According to r2SCAN+rVV10, Al9Be3C3N7 (space group R3m) has a magnetic moment of 0.0 μB/atom.
According to HSE06+D3, MoSe2 (space group P63/mmc) has a magnetic moment of 0.0 μB/atom.